Compound & System & Functional & Remark & Solute segregation energy at the as-cleaved fracture surface, no redistribution to more stable sites, relative to a substitutional site in bulk Mo (negative means attraction to the surface) [eV] \\
\hline
Bi at the Σ5 (001) twist grain boundary in bcc Mo & one solute atom per 0.99 nm² & r2SCAN & not checked against measurements & -3.70 \\